DFT results

formula	case	method	remark	barrier height from the adsorbed reactant to the transition state [eV]
the reaction HI* → H* + I* on Ir(111) precovered with 1.9 (Cp) per nm²	1.61 nm² cell	RPBE//rev-vdW-DF2	the layer rearranges into a lower form than its reference; the layer has a lower arrangement that the search missed; counts from the reactant's rearranged layer; the top may be too high, as its layer is in a higher form than the reactant's; the saddle is mainly another motion than the bond's breaking	0.31